Formula  System  Functional  Remark  Log10 of an upper bound on the rate constant in cm³ molecule⁻¹ s⁻¹ (100 °C, high-pressure limit)  Log10 of an upper bound on the rate constant in cm³ molecule⁻¹ s⁻¹ (200 °C, high-pressure limit)  Log10 of an upper bound on the rate constant in cm³ molecule⁻¹ s⁻¹ (300 °C, high-pressure limit)  Log10 of an upper bound on the rate constant in cm³ molecule⁻¹ s⁻¹ (400 °C, high-pressure limit)
gas-phase protolysis Ni(tmeda)Cl2 + HN(CH3)2 → Ni(N(CH3)2)(tmeda)Cl + HCl  tmeda: tetramethylethylenediamine  collision-limit rate theory on PW6B95-D3(BJ)//ωB97X-D3(BJ)  the same calculation in ωB97M-V missed its lab check on rates; no saddle was found, and the real rate may be far lower  -31.5  -27.1  -24.1  -22.1